Simulation summary

NaLiCe2S4 (Imma); r²SCAN; average Bader charge of Na 0.87 e; average Bader charge of Li 0.92 e; average Bader charge of Ce 1.87 e; average Bader charge of S -1.38 e